DFT results

ZnSiN2 [P3m1], (11-20) surface, 7.6 Å film; HSE06@PBE; ionization energy: 6.2 eV
β-germanium nitride [P63/m], (0001) surface, 7.7 Å thick film; r²SCAN; ionization energy: 6.2 eV
In2SeS [P-3m1], two-dimensional (2D) nanosheet, number of layers: 1; HSE06 (remark: doubtful); ionization energy: 6.6 eV
Ga6TeSe5, two-dimensional (2D) nanosheet; HSE06+D3(BJ) (remark: doubtful); ionization energy: 6.0 eV